Calculated properties

[r²SCAN+rVV10] SnZrF6 in Cmme: CBM effective mass = 2.40 mₑ
[r²SCAN] PtMg23Y6 in Fm-3m: Y 4d electron count per atom (filled states) = 2.5, occupied Y 4d band center relative to the Fermi level = -1.41 eV, Pt 5d electron count per atom (filled states) = 8.9, occupied Pt 5d band center relative to the Fermi level = -3.99 eV